Calculated properties

LaYMo2N6 (Pm)
functional: HSE
mean distance from Y to its 6 nearest neighbours: 2.395 Å
mean distance from La to its 6 nearest neighbours: 2.471 Å

La4Y2PSb5 (P-1)
functional: r²SCAN
mean distance from Y to its 6 nearest neighbours: 3.133 Å